Relaxed structures from a DFT study of CH3CH2O adsorbed on Ir(111) precovered with 2.9 PF3 per nm²

They can include metastable forms and reference structures, such as a clean host or a free molecule. Learned potentials proposed many of the starting structures, and made any amorphous part.

A slab (C2F9H5Ir96OP3), relaxed in rev-vdW-DF2 with the first 64 atoms held:
116
Lattice="10.9144 0 0 -5.4572 9.4522 0 0 0 30" pbc="T T F"
Ir 1.364 0.788 6
Ir 4.093 0.788 6
Ir 6.822 0.788 6
Ir 9.55 0.788 6
Ir 0 3.151 6
Ir 2.729 3.151 6
Ir 5.457 3.151 6
Ir 8.186 3.151 6
Ir -1.364 5.514 6
Ir 1.364 5.514 6
Ir 4.093 5.514 6
Ir 6.822 5.514 6
Ir -2.729 7.877 6
Ir 0 7.877 6
Ir 2.729 7.877 6
Ir 5.457 7.877 6
Ir 0 0 8.228
Ir 2.729 0 8.228
Ir 5.457 0 8.228
Ir 8.186 0 8.228
Ir -1.364 2.363 8.228
Ir 1.364 2.363 8.228
Ir 4.093 2.363 8.228
Ir 6.822 2.363 8.228
Ir -2.729 4.726 8.228
Ir 0 4.726 8.228
Ir 2.729 4.726 8.228
Ir 5.457 4.726 8.228
Ir -4.093 7.089 8.228
Ir -1.364 7.089 8.228
Ir 1.364 7.089 8.228
Ir 4.093 7.089 8.228
Ir 0 1.575 10.456
Ir 2.729 1.575 10.456
Ir 5.457 1.575 10.456
Ir 8.186 1.575 10.456
Ir -1.364 3.938 10.456
Ir 1.364 3.938 10.456
Ir 4.093 3.938 10.456
Ir 6.822 3.938 10.456
Ir -2.729 6.301 10.456
Ir 0 6.301 10.456
Ir 2.729 6.301 10.456
Ir 5.457 6.301 10.456
Ir -4.093 8.665 10.456
Ir -1.364 8.665 10.456
Ir 1.364 8.665 10.456
Ir 4.093 8.665 10.456
Ir 1.364 0.788 12.684
Ir 4.093 0.788 12.684
Ir 6.822 0.788 12.684
Ir 9.55 0.788 12.684
Ir 0 3.151 12.684
Ir 2.729 3.151 12.684
Ir 5.457 3.151 12.684
Ir 8.186 3.151 12.684
Ir -1.364 5.514 12.684
Ir 1.364 5.514 12.684
Ir 4.093 5.514 12.684
Ir 6.822 5.514 12.684
Ir -2.729 7.877 12.684
Ir 0 7.877 12.684
Ir 2.729 7.877 12.684
Ir 5.457 7.877 12.684
Ir 0.001 0.009 14.906
Ir -1.347 2.354 14.906
Ir 1.359 2.355 14.912
Ir 4.09 2.359 14.891
Ir 6.829 2.357 14.885
Ir -2.718 4.737 14.9
Ir 0.009 4.725 14.891
Ir 2.731 4.732 14.906
Ir 5.455 4.739 14.898
Ir -4.09 7.099 14.884
Ir -1.374 7.091 14.949
Ir 1.37 7.079 14.908
Ir -2.72 9.445 14.899
Ir -0.006 9.429 14.895
Ir 2.735 9.431 14.885
Ir 4.104 7.065 14.963
Ir -4.094 8.696 17.04
Ir 2.759 1.591 17.066
Ir 5.478 1.578 17.051
Ir 8.178 1.555 17.063
Ir -1.352 3.939 17.066
Ir 1.372 3.933 17.067
Ir 4.111 3.908 17.065
Ir 6.833 3.868 17.051
Ir -2.738 6.292 17.12
Ir 0.001 6.271 17.072
Ir 5.512 6.301 17.133
Ir 1.387 8.674 17.069
Ir 4.087 8.671 17.068
Ir 0.001 1.579 17.309
Ir 2.735 6.287 17.321
Ir -1.351 8.668 17.302
O 6.883 6.336 18.831
H 6.851 4.268 19.221
P -1.314 8.838 19.447
P -0.001 1.554 19.459
P 2.621 6.22 19.466
C 6.919 5.254 19.773
H -1.842 5.211 19.965
F 4.735 0.676 20.129
F 10.75 0.188 20.222
F 1.253 2.094 20.243
F -1.103 2.364 20.241
F 1.359 5.597 20.172
F 3.708 5.418 20.279
F 2.691 7.561 20.286
F -0.516 7.777 20.294
F -2.666 8.78 20.253
H 6.008 5.331 20.386
C -2.736 5.29 20.604
H -2.679 6.222 21.183
H 8.18 4.441 21.304

A slab (C2F9H5Ir96OP3), relaxed in rev-vdW-DF2 with the first 64 atoms held:
116
Lattice="10.9144 0 0 -5.4572 9.4522 0 0 0 30" pbc="T T F"
Ir 1.364 0.788 6
Ir 4.093 0.788 6
Ir 6.822 0.788 6
Ir 9.55 0.788 6
Ir 0 3.151 6
Ir 2.729 3.151 6
Ir 5.457 3.151 6
Ir 8.186 3.151 6
Ir -1.364 5.514 6
Ir 1.364 5.514 6
Ir 4.093 5.514 6
Ir 6.822 5.514 6
Ir -2.729 7.877 6
Ir 0 7.877 6
Ir 2.729 7.877 6
Ir 5.457 7.877 6
Ir 0 0 8.228
Ir 2.729 0 8.228
Ir 5.457 0 8.228
Ir 8.186 0 8.228
Ir -1.364 2.363 8.228
Ir 1.364 2.363 8.228
Ir 4.093 2.363 8.228
Ir 6.822 2.363 8.228
Ir -2.729 4.726 8.228
Ir 0 4.726 8.228
Ir 2.729 4.726 8.228
Ir 5.457 4.726 8.228
Ir -4.093 7.089 8.228
Ir -1.364 7.089 8.228
Ir 1.364 7.089 8.228
Ir 4.093 7.089 8.228
Ir 0 1.575 10.456
Ir 2.729 1.575 10.456
Ir 5.457 1.575 10.456
Ir 8.186 1.575 10.456
Ir -1.364 3.938 10.456
Ir 1.364 3.938 10.456
Ir 4.093 3.938 10.456
Ir 6.822 3.938 10.456
Ir -2.729 6.301 10.456
Ir 0 6.301 10.456
Ir 2.729 6.301 10.456
Ir 5.457 6.301 10.456
Ir -4.093 8.665 10.456
Ir -1.364 8.665 10.456
Ir 1.364 8.665 10.456
Ir 4.093 8.665 10.456
Ir 1.364 0.788 12.684
Ir 4.093 0.788 12.684
Ir 6.822 0.788 12.684
Ir 9.55 0.788 12.684
Ir 0 3.151 12.684
Ir 2.729 3.151 12.684
Ir 5.457 3.151 12.684
Ir 8.186 3.151 12.684
Ir -1.364 5.514 12.684
Ir 1.364 5.514 12.684
Ir 4.093 5.514 12.684
Ir 6.822 5.514 12.684
Ir -2.729 7.877 12.684
Ir 0 7.877 12.684
Ir 2.729 7.877 12.684
Ir 5.457 7.877 12.684
Ir 8.192 0.005 14.913
Ir 1.389 2.349 14.94
Ir 4.106 2.367 14.884
Ir 9.549 2.358 14.906
Ir -2.718 4.722 14.877
Ir 0.005 4.733 14.906
Ir 2.736 4.734 14.881
Ir 5.467 4.739 14.913
Ir 1.364 7.083 14.913
Ir 4.103 7.084 14.912
Ir 6.816 7.075 14.912
Ir -2.725 9.438 14.882
Ir 0.013 9.444 14.881
Ir 5.454 9.443 14.88
Ir 6.822 2.345 14.956
Ir -1.348 7.102 14.957
Ir 0.03 1.565 17.073
Ir 2.709 1.585 17.102
Ir 5.483 1.592 17.078
Ir -1.361 3.942 17.068
Ir 1.392 3.918 17.067
Ir 6.85 3.939 17.072
Ir 4.089 3.954 17.067
Ir -2.72 6.28 17.07
Ir 2.742 6.287 17.07
Ir -1.367 8.643 17.086
Ir -4.11 8.664 17.061
Ir 1.391 8.655 17.064
Ir 4.115 8.658 17.068
Ir 8.219 1.571 17.32
Ir 0.021 6.28 17.312
Ir 5.477 6.29 17.323
O 4.018 0.778 18.598
P 8.31 1.565 19.464
P 0.046 6.272 19.459
P 5.473 6.303 19.469
C 3.825 0.748 20.04
H 2.749 2.621 20.146
H 2.939 0.116 20.221
F 9.025 0.383 20.22
F 9.011 2.755 20.221
F 0.711 5.08 20.242
F 0.76 7.452 20.229
F 6.212 7.458 20.245
F 6.969 1.556 20.298
H 4.523 2.772 20.341
F 6.106 5.089 20.252
F -1.317 6.312 20.251
F 4.107 6.363 20.25
H 4.716 0.255 20.456
C 3.646 2.15 20.575
H 3.532 2.111 21.669

A slab (C2F9H5Ir96OP3), relaxed in rev-vdW-DF2 with the first 64 atoms held:
116
Lattice="10.9144 0 0 -5.4572 9.4522 0 0 0 30" pbc="T T F"
Ir 1.364 0.788 6
Ir 4.093 0.788 6
Ir 6.822 0.788 6
Ir 9.55 0.788 6
Ir 0 3.151 6
Ir 2.729 3.151 6
Ir 5.457 3.151 6
Ir 8.186 3.151 6
Ir -1.364 5.514 6
Ir 1.364 5.514 6
Ir 4.093 5.514 6
Ir 6.822 5.514 6
Ir -2.729 7.877 6
Ir 0 7.877 6
Ir 2.729 7.877 6
Ir 5.457 7.877 6
Ir 0 0 8.228
Ir 2.729 0 8.228
Ir 5.457 0 8.228
Ir 8.186 0 8.228
Ir -1.364 2.363 8.228
Ir 1.364 2.363 8.228
Ir 4.093 2.363 8.228
Ir 6.822 2.363 8.228
Ir -2.729 4.726 8.228
Ir 0 4.726 8.228
Ir 2.729 4.726 8.228
Ir 5.457 4.726 8.228
Ir -4.093 7.089 8.228
Ir -1.364 7.089 8.228
Ir 1.364 7.089 8.228
Ir 4.093 7.089 8.228
Ir 0 1.575 10.456
Ir 2.729 1.575 10.456
Ir 5.457 1.575 10.456
Ir 8.186 1.575 10.456
Ir -1.364 3.938 10.456
Ir 1.364 3.938 10.456
Ir 4.093 3.938 10.456
Ir 6.822 3.938 10.456
Ir -2.729 6.301 10.456
Ir 0 6.301 10.456
Ir 2.729 6.301 10.456
Ir 5.457 6.301 10.456
Ir -4.093 8.665 10.456
Ir -1.364 8.665 10.456
Ir 1.364 8.665 10.456
Ir 4.093 8.665 10.456
Ir 1.364 0.788 12.684
Ir 4.093 0.788 12.684
Ir 6.822 0.788 12.684
Ir 9.55 0.788 12.684
Ir 0 3.151 12.684
Ir 2.729 3.151 12.684
Ir 5.457 3.151 12.684
Ir 8.186 3.151 12.684
Ir -1.364 5.514 12.684
Ir 1.364 5.514 12.684
Ir 4.093 5.514 12.684
Ir 6.822 5.514 12.684
Ir -2.729 7.877 12.684
Ir 0 7.877 12.684
Ir 2.729 7.877 12.684
Ir 5.457 7.877 12.684
Ir 2.732 0.008 14.892
Ir 5.467 0.012 14.905
Ir 10.905 -0.001 14.905
Ir 6.816 2.348 14.915
Ir -1.357 2.375 14.92
Ir 1.367 2.375 14.918
Ir 4.102 2.355 14.905
Ir -2.718 4.715 14.91
Ir -0.001 4.706 14.936
Ir 2.724 4.718 14.907
Ir 5.453 4.722 14.895
Ir -1.353 7.085 14.891
Ir 1.374 7.081 14.886
Ir 4.093 7.1 14.905
Ir 6.819 7.09 14.885
Ir 2.742 9.449 14.901
Ir 2.727 1.544 17.066
Ir 0.016 1.552 17.063
Ir 8.195 1.563 17.062
Ir 4.124 3.95 17.061
Ir 6.812 3.94 17.063
Ir -2.724 6.327 17.072
Ir 0.006 6.328 17.062
Ir 2.733 6.298 17.061
Ir 5.485 6.282 17.066
Ir -1.362 8.643 17.062
Ir 1.37 8.632 17.068
Ir -4.061 8.652 17.064
Ir -1.379 3.934 17.158
Ir 5.463 1.56 17.317
Ir 1.392 3.932 17.289
Ir 4.107 8.651 17.307
O -1.455 3.886 19.141
H 7.425 4.194 19.355
P 5.37 1.439 19.464
P 1.503 3.966 19.451
H -2.48 5.649 19.516
P 4.148 8.647 19.46
C -2.503 4.553 19.775
F 2.936 4.016 20.114
F 6.294 0.411 20.22
F 9.318 0.527 20.242
F 4.014 1.058 20.166
F 3.163 7.708 20.247
F 5.473 8.242 20.205
F 5.707 2.703 20.339
F 0.937 2.766 20.287
F 0.876 5.157 20.259
C -2.446 4.333 21.275
H 8.426 3.259 21.503
H -1.515 4.746 21.688
H 7.615 4.832 21.757

A slab (C2F9H5Ir96OP3), relaxed in rev-vdW-DF2 with the first 64 atoms held:
116
Lattice="10.9144 0 0 -5.4572 9.4522 0 0 0 30" pbc="T T F"
Ir 1.364 0.788 6
Ir 4.093 0.788 6
Ir 6.822 0.788 6
Ir 9.55 0.788 6
Ir 0 3.151 6
Ir 2.729 3.151 6
Ir 5.457 3.151 6
Ir 8.186 3.151 6
Ir -1.364 5.514 6
Ir 1.364 5.514 6
Ir 4.093 5.514 6
Ir 6.822 5.514 6
Ir -2.729 7.877 6
Ir 0 7.877 6
Ir 2.729 7.877 6
Ir 5.457 7.877 6
Ir 0 0 8.228
Ir 2.729 0 8.228
Ir 5.457 0 8.228
Ir 8.186 0 8.228
Ir -1.364 2.363 8.228
Ir 1.364 2.363 8.228
Ir 4.093 2.363 8.228
Ir 6.822 2.363 8.228
Ir -2.729 4.726 8.228
Ir 0 4.726 8.228
Ir 2.729 4.726 8.228
Ir 5.457 4.726 8.228
Ir -4.093 7.089 8.228
Ir -1.364 7.089 8.228
Ir 1.364 7.089 8.228
Ir 4.093 7.089 8.228
Ir 0 1.575 10.456
Ir 2.729 1.575 10.456
Ir 5.457 1.575 10.456
Ir 8.186 1.575 10.456
Ir -1.364 3.938 10.456
Ir 1.364 3.938 10.456
Ir 4.093 3.938 10.456
Ir 6.822 3.938 10.456
Ir -2.729 6.301 10.456
Ir 0 6.301 10.456
Ir 2.729 6.301 10.456
Ir 5.457 6.301 10.456
Ir -4.093 8.665 10.456
Ir -1.364 8.665 10.456
Ir 1.364 8.665 10.456
Ir 4.093 8.665 10.456
Ir 1.364 0.788 12.684
Ir 4.093 0.788 12.684
Ir 6.822 0.788 12.684
Ir 9.55 0.788 12.684
Ir 0 3.151 12.684
Ir 2.729 3.151 12.684
Ir 5.457 3.151 12.684
Ir 8.186 3.151 12.684
Ir -1.364 5.514 12.684
Ir 1.364 5.514 12.684
Ir 4.093 5.514 12.684
Ir 6.822 5.514 12.684
Ir -2.729 7.877 12.684
Ir 0 7.877 12.684
Ir 2.729 7.877 12.684
Ir 5.457 7.877 12.684
Ir 0.006 0.008 14.912
Ir -1.348 2.351 14.907
Ir 1.358 2.354 14.911
Ir 4.088 2.357 14.887
Ir 6.825 2.354 14.883
Ir 0.013 4.726 14.887
Ir 5.453 4.727 14.88
Ir 8.17 4.706 14.935
Ir -4.091 7.094 14.893
Ir -1.356 7.099 14.895
Ir 1.371 7.084 14.902
Ir 4.084 7.085 14.905
Ir -2.72 9.449 14.905
Ir 2.734 9.444 14.891
Ir 5.446 0.008 14.959
Ir 2.753 4.725 14.958
Ir 5.478 1.546 17.08
Ir 2.734 1.568 17.063
Ir 8.209 1.551 17.066
Ir -1.352 3.95 17.066
Ir 1.355 3.934 17.071
Ir 4.083 3.937 17.091
Ir 6.87 3.954 17.104
Ir -2.728 6.283 17.065
Ir 0.001 6.271 17.063
Ir 5.485 6.321 17.061
Ir -4.091 8.639 17.066
Ir 1.387 8.672 17.071
Ir 4.097 8.658 17.069
Ir 0.011 1.572 17.317
Ir 2.732 6.308 17.318
Ir -1.361 8.642 17.32
O 5.491 3.173 18.584
P 0.065 1.597 19.464
P 2.747 6.39 19.463
P -1.451 8.472 19.459
C 5.531 3.227 20.037
H 6.92 1.576 20.21
F 1.449 1.711 20.21
H 7.682 3.197 20.197
F 4.127 6.38 20.23
F -0.816 7.221 20.177
F 2.112 7.617 20.219
F -2.846 8.436 20.193
F 10.4 0.376 20.273
F -0.679 2.742 20.251
H 5.446 4.29 20.309
F 2.047 5.244 20.288
F 4.678 0.131 20.357
H 4.638 2.686 20.387
C 6.815 2.619 20.547
H 6.813 2.628 21.648

A slab (F9Ir96P3), relaxed in rev-vdW-DF2 with the first 64 atoms held:
108
Lattice="10.9144 0 0 -5.4572 9.4522 0 0 0 30" pbc="T T F"
Ir 1.364 0.788 6
Ir 4.093 0.788 6
Ir 6.822 0.788 6
Ir 9.55 0.788 6
Ir 0 3.151 6
Ir 2.729 3.151 6
Ir 5.457 3.151 6
Ir 8.186 3.151 6
Ir -1.364 5.514 6
Ir 1.364 5.514 6
Ir 4.093 5.514 6
Ir 6.822 5.514 6
Ir -2.729 7.877 6
Ir 0 7.877 6
Ir 2.729 7.877 6
Ir 5.457 7.877 6
Ir 0 0 8.228
Ir 2.729 0 8.228
Ir 5.457 0 8.228
Ir 8.186 0 8.228
Ir -1.364 2.363 8.228
Ir 1.364 2.363 8.228
Ir 4.093 2.363 8.228
Ir 6.822 2.363 8.228
Ir -2.729 4.726 8.228
Ir 0 4.726 8.228
Ir 2.729 4.726 8.228
Ir 5.457 4.726 8.228
Ir -4.093 7.089 8.228
Ir -1.364 7.089 8.228
Ir 1.364 7.089 8.228
Ir 4.093 7.089 8.228
Ir 0 1.575 10.456
Ir 2.729 1.575 10.456
Ir 5.457 1.575 10.456
Ir 8.186 1.575 10.456
Ir -1.364 3.938 10.456
Ir 1.364 3.938 10.456
Ir 4.093 3.938 10.456
Ir 6.822 3.938 10.456
Ir -2.729 6.301 10.456
Ir 0 6.301 10.456
Ir 2.729 6.301 10.456
Ir 5.457 6.301 10.456
Ir -4.093 8.665 10.456
Ir -1.364 8.665 10.456
Ir 1.364 8.665 10.456
Ir 4.093 8.665 10.456
Ir 1.364 0.788 12.684
Ir 4.093 0.788 12.684
Ir 6.822 0.788 12.684
Ir 9.55 0.788 12.684
Ir 0 3.151 12.684
Ir 2.729 3.151 12.684
Ir 5.457 3.151 12.684
Ir 8.186 3.151 12.684
Ir -1.364 5.514 12.684
Ir 1.364 5.514 12.684
Ir 4.093 5.514 12.684
Ir 6.822 5.514 12.684
Ir -2.729 7.877 12.684
Ir 0 7.877 12.684
Ir 2.729 7.877 12.684
Ir 5.457 7.877 12.684
Ir 8.19 0.005 14.916
Ir 1.359 2.366 14.899
Ir 4.106 2.367 14.897
Ir 6.837 2.36 14.912
Ir 9.544 2.357 14.913
Ir -2.723 4.722 14.887
Ir 0.001 4.735 14.912
Ir 2.733 4.732 14.887
Ir 5.465 4.737 14.914
Ir -1.354 7.078 14.913
Ir 1.362 7.083 14.916
Ir 4.102 7.084 14.915
Ir 6.816 7.076 14.914
Ir -2.725 9.439 14.897
Ir 0.013 9.444 14.888
Ir 5.455 9.445 14.887
Ir 0.038 1.566 17.073
Ir 2.744 1.566 17.075
Ir 5.445 1.566 17.068
Ir -1.36 3.939 17.071
Ir 1.391 3.908 17.069
Ir 4.086 3.918 17.074
Ir 6.842 3.929 17.069
Ir -2.717 6.288 17.069
Ir 2.74 6.285 17.068
Ir -4.078 8.681 17.069
Ir -1.362 8.679 17.073
Ir 1.363 8.668 17.068
Ir 4.116 8.658 17.068
Ir 8.201 1.567 17.304
Ir 0.013 6.294 17.304
Ir 5.471 6.291 17.303
P 8.212 1.564 19.458
P 0.015 6.291 19.458
P 5.466 6.292 19.458
F 8.894 0.37 20.221
F 6.848 1.573 20.235
F 8.913 2.745 20.223
F 0.668 5.085 20.224
F 6.115 5.083 20.226
F -1.355 6.327 20.227
F 4.094 6.33 20.224
F 0.734 7.459 20.226
F 6.184 7.456 20.228
